{"formula": "La2RhPt7Ge", "sg": "Amm2", "xc": "r2SCAN meta-GGA", "shortest Pt–Ge distance [Å]": 2.35, "shortest Rh–Ge distance [Å]": 2.49, "minimum Pt–Pt interatomic distance [Å]": 2.66, "shortest La–Pt distance [Å]": 3.07}
{"formula": "Sc5Rh4Ir", "sg": "P4/mmm", "xc": "r2SCAN meta-GGA", "shortest Sc–Rh distance [Å]": 2.77, "shortest Sc–Ir distance [Å]": 2.78}
{"formula": "Mg3NbCo8", "sg": "P3m1", "xc": "r2SCAN meta-GGA", "minimum Co–Co interatomic distance [Å]": 2.35, "shortest Mg–Co distance [Å]": 2.78, "shortest Nb–Co distance [Å]": 2.79}
{"formula": "CsHgCrBr6", "sg": "P312", "xc": "r2SCAN+U+rVV10", "shortest Cr–Br distance [Å]": 2.52, "shortest Hg–Br distance [Å]": 2.80, "shortest Cs–Br distance [Å]": 3.56}
{"formula": "Ti4TaZn3", "sg": "P4/mmm", "xc": "r2SCAN meta-GGA", "shortest Ti–Zn distance [Å]": 2.73, "shortest Ti–Ta distance [Å]": 2.80}
{"formula": "V4ZnAl", "sg": "P4/mmm", "xc": "r2SCAN meta-GGA", "minimum V–V interatomic distance [Å]": 2.56, "shortest V–Zn distance [Å]": 2.64, "shortest V–Al distance [Å]": 2.70}
{"formula": "CaNiMnO(PO4)2", "sg": "Pnma", "xc": "r2SCAN+U", "shortest P–O distance [Å]": 1.51, "shortest Mn–O distance [Å]": 1.73, "shortest Ni–O distance [Å]": 2.04, "shortest Ca–O distance [Å]": 2.24}
{"formula": "PbGa2I6", "sg": "R3", "xc": "r2SCAN+rVV10", "minimum Ga–Ga interatomic distance [Å]": 2.39, "shortest Ga–I distance [Å]": 2.61, "shortest Pb–I distance [Å]": 3.26}
{"formula": "ErAgUS4", "sg": "Imma", "xc": "r2SCAN+rVV10", "shortest Ag–S distance [Å]": 2.56, "shortest U–S distance [Å]": 2.69, "shortest Er–S distance [Å]": 2.70}
{"formula": "In12Ga4Rh2O15", "sg": "Pmn2_1", "xc": "r2SCAN meta-GGA", "shortest Ga–O distance [Å]": 1.81, "shortest In–O distance [Å]": 2.13, "shortest In–Rh distance [Å]": 2.57}
{"formula": "SrSnBi2", "sg": "P4/mmm", "xc": "r2SCAN+rVV10", "shortest Sn–Bi distance [Å]": 3.47, "shortest Sr–Bi distance [Å]": 3.47}
{"formula": "La2Cu5Zn", "sg": "Cmcm", "xc": "r2SCAN meta-GGA", "minimum Cu–Cu interatomic distance [Å]": 2.43, "shortest Cu–Zn distance [Å]": 2.51, "shortest La–Cu distance [Å]": 2.93}
{"formula": "Ti4SbAs2P", "sg": "P-3m1", "xc": "r2SCAN meta-GGA", "shortest Ti–P distance [Å]": 2.46, "shortest Ti–As distance [Å]": 2.59, "shortest Ti–Sb distance [Å]": 2.78}
{"formula": "CaHg2Br6", "sg": "C2/c", "xc": "r2SCAN+rVV10", "shortest Hg–Br distance [Å]": 2.58, "shortest Ca–Br distance [Å]": 2.85}
{"formula": "Sc2BiTe", "sg": "R-3m", "xc": "r2SCAN+rVV10", "shortest Sc–Bi distance [Å]": 2.95, "shortest Sc–Te distance [Å]": 2.97}
{"formula": "Mg2Al5", "sg": "C2/c", "xc": "r2SCAN meta-GGA", "minimum Al–Al interatomic distance [Å]": 2.82, "shortest Mg–Al distance [Å]": 2.89}
{"formula": "LaMgInSn", "sg": "Pmmm", "xc": "r2SCAN meta-GGA", "shortest La–Sn distance [Å]": 3.31, "shortest Mg–In distance [Å]": 3.31}
{"formula": "DyMn2Ge2", "sg": "I4/mmm", "xc": "r2SCAN meta-GGA", "shortest Mn–Ge distance [Å]": 2.50, "shortest Dy–Ge distance [Å]": 3.14}
{"formula": "Mg2Ti4CN", "sg": "P-3m1", "xc": "r2SCAN meta-GGA", "shortest Ti–N distance [Å]": 2.08, "shortest Ti–C distance [Å]": 2.10, "minimum Mg–Mg interatomic distance [Å]": 3.07}
{"formula": "Ti2Co5ZnB2", "sg": "P4/mbm", "xc": "r2SCAN meta-GGA", "shortest Co–B distance [Å]": 2.03, "shortest Ti–B distance [Å]": 2.42, "shortest Co–Zn distance [Å]": 2.44}
{"formula": "MgSc2F8", "sg": "C2/m", "xc": "r2SCAN meta-GGA", "shortest Mg–F distance [Å]": 1.90, "shortest Sc–F distance [Å]": 1.95}
{"formula": "Ti2Ir2GaAl", "sg": "P-6m2", "xc": "r2SCAN meta-GGA", "shortest Ir–Al distance [Å]": 2.53, "shortest Ir–Ga distance [Å]": 2.53, "minimum Ti–Ti interatomic distance [Å]": 2.61}
{"formula": "VW4Cr3", "sg": "P4/mmm", "xc": "r2SCAN meta-GGA", "shortest W–Cr distance [Å]": 2.61, "shortest V–W distance [Å]": 2.65}
{"formula": "Eu7Cl2F12", "sg": "P-6", "xc": "r2SCAN meta-GGA", "shortest Eu–F distance [Å]": 2.39, "shortest Eu–Cl distance [Å]": 3.09}